Calculated properties

trigonal Sb2SrZn2 (space group P-3m1, no. 164), (10-13) slab; DFT-r2SCAN; specific surface energy 0.47 J m⁻²
trigonal Ba5O15Ta4 (space group P-3m1, no. 164), (10-10) slab; DFT (LDA); specific surface energy 1.25 J m⁻²
orthorhombic As3Ca3Ga (space group Pnma, no. 62), (101) slab; r²SCAN+rVV10; specific surface energy 0.81 J m⁻²
orthorhombic Dy4GaNi3 (space group Pmm2, no. 25), (001) slab; the study of adsorption in the RPA (on RPBE's orbitals and structures); RPA site-preference energy of CO (top minus best other site) 0.26 eV
orthorhombic LaP2Pd5 (space group Immm, no. 71), (121) slab; DFT-r2SCAN; vacuum work function 4.22 eV
triclinic IrO16Sn11Sr4 (space group P1, no. 1); DFT-r2SCAN; heat of formation -1.71 eV per atom
hexagonal C2SiTi3 (space group P6_3/mmc, no. 194); DFT-r2SCAN; theoretical density 4.51 g/cm3; E_hull (compound itself excluded from the hull) -10 meV/atom; E_coh 6.58 eV per atom; DOS at EF 0.36 per eV per atom [experiment: density = 4520 kg/m³]
Y3IrO6 (space group R-3); PBE0; cell volume per atom 13.7 Å³ per atom
erniggliite (As2S6SnTl2); r²SCAN+rVV10; net spin moment 0.00 Bohr magnetons per atom
orthorhombic CoLiO4Pb (space group Imma, no. 74), element: O, face: (1 1 0); r²SCAN+U; formation energy of a surface O vacancy 1.02 eV
VFe6Ge (space group P4/mmm); DFT-r2SCAN; calculated band gap 0.00 eV
long-period superstructure epsilon-Cu3Sn, (010) slab; DFT-r2SCAN; adsorption energy of intact CO2 (r²SCAN) -0.08 eV
orthorhombic EuH2 (space group Pnma, no. 62); DFT-r2SCAN; heat of formation -0.69 eV per atom
monoclinic Be5Cd24Se30Sn (space group C2, no. 5); HSEsol; cell volume per atom 25.8 Å³ per atom
monoclinic In7La24LuO48 (space group Cm, no. 8); r²SCANh; net spin moment 0.00 Bohr magnetons per atom
tetragonal AsSiTa (space group P4/nmm, no. 129); DFT-r2SCAN; shear modulus G 109 GPa; Young's modulus E 269 GPa
orthorhombic CdCrO4 (space group Cmcm, no. 63); derived from HSE06, and from the study of doping limits (r²SCAN, against HSE06's band edges); width of the Fermi-level window between the doping limits 1.91 eV
X2-Sc2SiO5 (space group C2/c), interstitial Cl; r²SCAN, against HSE06's band edges; EC − ED 3.83 eV; acceptor ionization energy ΔEA from the valence band edge 2.59 eV; depth ΔE of the deepest defect level from the closer of Ec and Ev 2.59 eV
monoclinic MgSe3Zn2 (space group Cc, no. 9); DFT-r2SCAN; compression modulus 59 GPa
tetragonal Cu2GeMgTe4 (space group I-42m, no. 121); DFT-r2SCAN; calculated band gap 0.36 eV
monoclinic HfO4Sn (space group P2/c, no. 13); a fit to the RPA's screening (on r²SCAN's bands); inverse screening radius 1.46 Å⁻¹
tetragonal AsFeLi (space group P4/nmm, no. 129); DFT-r2SCAN; elongation of the equilibrium crystal habit 1; flatness of the equilibrium crystal shape 2.42; dominant facet family's share of the equilibrium crystal shape (ECS) area 45 %; surface energy weighted by Wulff facet area fractions 0.654 J m⁻²; formation energy ΔEf for a 5 nm crystallite -0.398 eV per atom; Wulff shape sphericity Ψ 0.82
rhombohedral GaO2Pb (space group R-3m, no. 166); DFT-r2SCAN; elongation of the equilibrium crystal habit 1; flatness of the equilibrium crystal shape 1.48; dominant facet family's share of the equilibrium crystal shape (ECS) area 100 %; Wulff shape sphericity Ψ 0.78
hexagonal CaGa5 (space group P6/mmm, no. 191), (10-12) slab; DFT (LDA); specific surface energy 0.62 J m⁻²
hexagonal EuGdP2Pd2 (space group P6_3/mmc, no. 194), (10-14) slab; DFT-r2SCAN; vacuum work function 3.71 eV
CGaMo2 MAX phase (space group P6_3/mmc, no. 194), (10-10) slab; DFT-r2SCAN; specific surface energy 1.69 J m⁻²
trigonal F72SSe11 (space group P-3, no. 147); optB86b-vdW; net spin moment 0.00 Bohr magnetons per atom
orthorhombic Fe3Ni3Pt2 (space group Fmmm, no. 69); DFT-r2SCAN; heat of formation -0.23 eV per atom
tetragonal AlRe2 (space group I4/mmm, no. 139), (105) slab; DFT-PBEsol; vacuum work function 4.63 eV
orthorhombic AgC4N3 (space group Ima2, no. 46); a fit to the RPA's screening (on r²SCAN's bands); inverse screening radius 1.28 Å⁻¹
orthorhombic Se3TaTl (space group Pnma, no. 62); HSE06+D3; heat of formation -0.71 eV per atom
monoclinic Ba7MgO48Ta16 (space group Cm, no. 8); B3LYP; ε∞ 3.49